Computed values

Q: What does DFT (r2SCAN) give for B interstitial at the perfect screw dislocation in Si (space group Fd-3m) (Burgers vector 1/2⟨110⟩, line along ⟨110⟩, core structure: glide set, reconstructed with a double period, one defect per 15.4 Å of line) (remark: this method missed its lab check)?
A: The segregation energy from the bulk (charge state +1) to the dislocation core (charge state -1), Fermi level at mid-gap, sign chosen so that positive means attraction is 2.30 eV, the dislocation binding energy of the defect with charge +1, positive if attractive is 1.60 eV and the dislocation binding energy of the defect with charge -1, positive if attractive is 2.80 eV.